DFT results

We ran CHGNet 0.3.0 (machine-learned potential) on silver gallium ditelluride in I-42d (uniaxially strained by +1% along [110]) (remark: doubtful: it relaxed to a cell whose proportions differ from the given one's by over 8%) and found that its ΔE vs. the undeformed cell is 0.027 meV per atom and its stress along the uniaxial loading direction (positive for tension) is 0.015 GPa.
When Ru4CuNi in P3m1 is calculated with HSE06, the formation enthalpy is 0.2 eV/atom.
We ran SevenNet-0 (machine-learned potential) on PdZn7 in Fm-3m (remark: without LO-TO splitting) and found that its ω_max(Γ) is 167 cm^-1.
We ran r2SCAN on CdMg5Te6 in P3m1 and found that its mass per unit volume is 4.072 g/cm^3, its avg. NN distance r_NN is 2.800 Å, its unit-cell parameter a is 4.582 Å, its lattice parameter c is 22.42 Å and its average nearest-neighbor distance at the 4-coordinate Mg site is 2.799 Å.
When BaAu in Pm-3m is calculated with PBEsol, the bulk modulus K is 40 GPa.
We ran PET-OMAD-S (machine-learned potential) on W2Mo2NbCrC6 in Cm (-1.2% (001) biaxial strain) and found that its ΔE vs. the undeformed cell is 6.886 meV per atom and its average in-plane stress (tensile positive) is -9.194 GPa.
When Co5CuAl6 in Cmmm is calculated with PBEsol, the polycrystalline longitudinal sound velocity is 6.730 km/s, the v_t (polycrystal) is 3.547 km/s and the Debye temperature (elastic) is 522.8 K.
When Pt2CuZn in Pmmm is calculated with PBEsol, the theoretical band gap E_g is 0.0 eV.